DFT results

r²SCAN predicts that an O atom (bonded to 1 Ga and 2 Zn at 1.83 to 1.95 Å) (the higher in coupling of 2 such) in amorphous InGaZnO4 cooled from the melt at 3 K/ps (pristine structure from quench run 2) (remark: such values missed their lab check; a learned potential made the glass) has a C_Q(¹⁷O) of 4.91 MHz and an electric-field-gradient (EFG) asymmetry η of 0.35. r²SCAN+rVV10 gives a shorted capacitor of polar (Pca21) ZrO2 (001) between Al(111) electrodes (8 cation planes thick, fcc Al strained to fit the film, abrupt single-domain model, polarization counted from cubic fluorite) (remark: not checked against measurements; the electrode is strained by up to 6.5%) an out-of-plane polarization P_z of the film's central structure, evaluated at zero field with cubic fluorite as the reference of 57.3 μC/cm², a D-field in the middle of the film of 57.5 μC/cm² and an ε_zz at the film center (relative to bulk at the same in-plane lattice) of -0.1 %. r²SCAN + T-matrix and Boltzmann transport predicts that the point defect Sn_As in gallium arsenide (charge state -1, free-carrier scattering neglected, defect concentration 1 × 10²⁰ cm⁻³) (remark: this method missed its lab check on dopants that give free carriers; the defect's scattering is probably a little low) has a relative lowering of the 300 K lattice thermal conductivity of 26 % and a 1/κ_defective − 1/κ_pristine at 300 K of 8.4 m K/kW. ωB97X-D3(BJ) predicts that gaseous TiF(NH3)⁺ (triplet, cation of: amminefluorotitanium) has an E_ZPE of 1.093 eV and a highest normal-mode frequency (harmonic) of 3554 1/cm.